Calculated properties

Task: estimate the HSE06+D3(BJ) result for Te substituting for vanadium in 1T-VS$_{2}$ (11.1% Te substitution).
Answer: total spin moment m$_{s}$ of the cell 4 μB and highest spin moment of any atom 1.634 μB

Task: estimate the mBEEF result for Ni$_{2}$AgCuAl$_{6}$ [P3m1].
Answer: average DOS within approximately ±0.2 eV of the Fermi level 0.194 states/eV per atom

Task: estimate the MACE-MPA-0 (machine-learned potential) result for the (110) facet of MoPt [Pmma] (8.1 Å slab).
Answer: E$_{surf}$ 2.5 J/m2

Task: estimate the HSE result for the (110) facet of Ta$_{5}$Ru$_{3}$ [P4/mmm] (6.7 Å slab).
Answer: average DOS within approximately ±0.2 eV of the Fermi level 0.588 states/eV per atom

Task: estimate the HSE result for a neutral Ta monovacancy (site 2 of 3) in Ta$_{3}$Nb$_{2}$TiC$_{6}$ [P1] (24-site supercell, all Δμ = 0 relative to the elemental phases) (remark: doubtful: it includes the strain energy of another functional's geometry).
Answer: formation enthalpy 5.3 eV

Q: What does v2-sregTM give for a neutral Ir monovacancy (site 1 of 2) in RuIr$_{2}$Co [I-4m2] (supercell of 32 atoms)?
A: The average DOS within approximately ±0.4 eV of the Fermi level is 1.247 states/eV per atom, the spin polarization near the Fermi level is 0.51 %, the total spin moment m$_{s}$ of the cell is 14.06 μB and the highest spin moment of any atom is 1.545 μB.

Q: What does r²SCAN give for the (10-10) facet of CuBiS$_{2}$ [R-3m] (10.8 Å slab)?
A: The E$_{surf}$ is 0.4 J/m2.

Q: What does PET-OMAD-S+D3(BJ) (machine-learned potential) give for a neutral Sc antisite on the Y site (site 4 of 4) in Y$_{6}$ScAlN$_{8}$ [P2/m] (32-site supercell, all Δμ = 0 relative to the elemental phases)?
A: The formation enthalpy is -0.2 eV.